a Si vacancy near the interface of pseudomorphic Si0.75Ge0.25 on Si(001), 4.8 Å into the Si from interface 1, at a site bonded to 4 Si | TASK (remark: one site in one model; shallow levels aren't counted) | most stable defect charge state with the Fermi energy at the valence-band maximum of Si₀.₇₅Ge₀.₂₅: 0.00 e | thermodynamically stable charge state at EF = E_CBM in Si₀.₇₅Ge₀.₂₅: -2 e
interstitial H near the interface of SiO₂ on Si₀.₇₅Ge₀.₂₅(110) strained to Si, 5.2 Å into the amorphous SiO2 from interface 2, bonded to 1 O at charge +1, bonded to 1 Si at charge -1 | TASK (remark: one site in one model; shallow levels aren't counted; its depth differs with its charge) | most stable defect charge state with the Fermi energy at the valence-band maximum of Si₀.₇₅Ge₀.₂₅: 1 e | thermodynamically stable charge state at EF = E_CBM in Si₀.₇₅Ge₀.₂₅: -1 e
an O vacancy with added H near the interface of HfO2/SiO2 on Si0.75Ge0.25(001) strained to Si, 0.1 Å into the amorphous SiO2 from interface 1, the upper (001) face of Si0.75Ge0.25 against SiO2 | TASK (remark: one site in one model; shallow levels aren't counted) | most stable defect charge state with the Fermi energy at the valence-band maximum of Si₀.₇₅Ge₀.₂₅: 1 e | thermodynamically stable charge state at EF = E_CBM in Si₀.₇₅Ge₀.₂₅: -1 e